Sr2PtZn7 (space group C222), Ni substituting for Zn (site 4 of 5), 1 in 21 by r2SCAN+rVV10 (remark: doubtful: it includes the strain energy of another functional's geometry) -> ΔE$_{sub}$ 0.40 eV
MAX-phase Mo$_2$GaC, point defect Pd$_\text{Ga}$, 1 in every 8 substituted by PET-OMat-S (machine-learned potential) -> ΔE$_{sub}$ 0.48 eV
Ti2W4CN5 (space group P3m1), B substituting for C, 1 in 4 by MACE-MPA-0 (machine-learned potential) -> ΔE$_{sub}$ 1.01 eV
hcp Ru (space group P6$_3$/mmc), point defect Ir$_\text{Ru}$, 1 in every 36 substituted by DFT-r2SCAN -> ΔE$_{sub}$ -0.24 eV
Pd$_{13}$Ag$_3$ (space group Amm2), point defect Au$_\text{Pd}$ (site 5 of 7), 1 in every 26 substituted by DFT-HSE06 (remark: doubtful: it includes the strain energy of another functional's geometry) -> ΔE$_{sub}$ -0.23 eV
β-Mn-type Mo$_3$Al$_2$C, point defect Mn$_\text{Mo}$, 1 in every 12 substituted by MACE-MPA-0 (machine-learned potential) -> ΔE$_{sub}$ -0.01 eV
MgScCrS$_4$ (space group Imma), point defect Hf$_\text{Sc}$, 1 in every 4 substituted by PET-OMat-S (machine-learned potential) -> ΔE$_{sub}$ 0.60 eV
CaSO4 (space group I41/a), Sr substituting for Ca, 1 in 8 by r2SCAN+D3(BJ) -> ΔE$_{sub}$ -0.11 eV
FrZnAs (space group P-6m2), point defect Ga$_\text{Zn}$, 1 in every 12 substituted by DFT-PBEsol -> ΔE$_{sub}$ 0.46 eV
Fe$_{12}$PtPd$_3$ (space group Im-3m), point defect Au$_\text{Pd}$, 1 in every 6 substituted by DFT-PBEsol -> ΔE$_{sub}$ 0.14 eV
WO$_2$ (space group Fm-3m), point defect Sc$_\text{W}$, 1 in every 8 substituted by SCAN+rVV10 -> ΔE$_{sub}$ -7.60 eV
Ba$_3$SrPt (space group R-3m), point defect Eu$_\text{Sr}$, 1 in every 7 substituted by SevenNet-l3i5 (machine-learned potential) -> ΔE$_{sub}$ -0.01 eV